DFT results

We ran AM05 on YMn2GeSi (space group I4mm) and found that its formation energy from the elements is -0.58 eV/atom.
We ran SevenNet-l3i5 (machine-learned potential) on CdHg4SeS2Te2 (space group Cm) and found that its formation energy from the elements is -0.22 eV/atom.
We ran r²SCAN+D3(BJ)-ATM on WRuIr2 (space group Ama2) and found that its formation energy from the elements is -0.34 eV/atom.
We ran r²SCAN-L on Ti2Si3C5 (space group P3m1) and found that its formation energy from the elements is -0.26 eV/atom.
We ran PET-OMAD-S (machine-learned potential) on Sc2InN3 (space group P21/m) and found that its formation energy from the elements is -1.32 eV/atom.
When MnNiPtAl (space group F-43m) is calculated with WC, the formation energy from the elements is -0.52 eV/atom.
We ran r2SCAN on CdHg2Se2Te (space group Imm2) and found that its formation energy from the elements is -0.37 eV/atom.
We ran LDA on TaS2IBr (space group P-1) (remark: doubtful: it includes the strain energy of another functional's geometry) and found that its formation energy from the elements is -1.00 eV/atom.
We ran HSE06 on NaFeI4 (space group I-4) and found that its formation energy from the elements is -0.85 eV/atom.
When YRh2Zn3 (space group P6/mmm) is calculated with r²SCAN+rVV10, the formation energy from the elements is -0.58 eV/atom.
When Pb2Si3C4Ge (space group I-4m2) is calculated with TM, the formation energy from the elements is 0.67 eV/atom.
When Li2Na2ZrS3Se (space group P1) is calculated with PBEsol (remark: doubtful: it relaxed to a cell whose proportions differ from the given one's by over 8%), the formation energy from the elements is -1.22 eV/atom.
When Ag2HgGeTeS3 (space group Cm) is calculated with MACE-MPA-0 (machine-learned potential), the formation energy from the elements is -0.19 eV/atom.
We ran r2SCAN on Ba3La4S9 (space group R3) and found that its formation energy from the elements is -2.43 eV/atom.
We ran BEEF-vdW on Au2HgSiSSe3 (space group Cm) and found that its formation energy from the elements is -0.16 eV/atom.
We ran OFR2 on Sc3Al (space group I4/mmm) and found that its formation energy from the elements is -0.21 eV/atom.
When half-Heusler NaZnSb is calculated with HSE06, the formation energy from the elements is -0.33 eV/atom.
When Cd5Se4Te (space group R3m) is calculated with SevenNet-0 (machine-learned potential), the formation energy from the elements is -0.59 eV/atom.
When In2MnZnF6 (space group Fm-3m) is calculated with r²SCAN+rVV10, the formation energy from the elements is -2.36 eV/atom.
We ran r²SCAN+D3(BJ) on Ga3ScO6 (space group R-3) and found that its formation energy from the elements is -2.42 eV/atom.
When half-Heusler ZrNiGe is calculated with HSE06, the formation energy from the elements is -0.90 eV/atom.
When W2Ta2Si7Ge (space group I4mm) is calculated with PBEsol, the formation energy from the elements is -0.44 eV/atom.
We ran HSE06 on La4O (space group Pm-3m) and found that its formation energy from the elements is -1.13 eV/atom.
When NbAsO5 (space group P4/n) is calculated with PBEsol, the formation energy from the elements is -1.97 eV/atom.
We ran SevenNet-0 (machine-learned potential) on ZnAs2 (space group I4122) and found that its formation energy from the elements is -0.09 eV/atom. When ZnAs2 (P21/c) is measured, the formation enthalpy is -7.6 kcal/mol (298 K).
We ran SevenNet-l3i5 (machine-learned potential) on Ta2WAl3 (space group R-3m) and found that its formation energy from the elements is -0.24 eV/atom.
We ran r²SCAN+D4 on RbKCdTe2 (space group I-4m2) and found that its formation energy from the elements is -0.81 eV/atom.
We ran LDA on TiZn2Al (space group P4/mmm) (remark: doubtful: it includes the strain energy of another functional's geometry) and found that its formation energy from the elements is -0.35 eV/atom.
We ran r2SCAN on Cd4S3Te (space group Pm) and found that its formation energy from the elements is -0.73 eV/atom.
We ran PET-OMat-S (machine-learned potential) on Cu5InP (space group P4/mmm) and found that its formation energy from the elements is -0.01 eV/atom.
We ran r2SCAN on Zn2SnGeP4 (space group I-4) and found that its formation energy from the elements is -0.27 eV/atom.
When Hf2V2C3N (space group Pmmm) is calculated with r2SCAN, the formation energy from the elements is -0.93 eV/atom.